| Compound | Symmetry | Case | Functional | Theoretical band gap [eV] |
|---|---|---|---|---|
| monoclinic Be2CdS3 | Cc, no. 9 | - | MS0 | 3.67 |
| monoclinic Sc6O5 | C2/m, no. 12 | (010) slab, 14.1 Å thick | HSE06 hybrid DFT | 0.00 |
| rhombohedral GaLa2Te | R-3m, no. 166 | (11-20) slab, 8.6 Å thick | DFT (PBEsol) | 0.00 |
| monoclinic CuLa2Si2 | C2/m, no. 12 | (010) slab, 8.4 Å thick | DFT (PBEsol) | 0.00 |